First-principles data

TiMo in P2<sub>1</sub>/m | EAM (force field) | volume 16.7 Å³/atom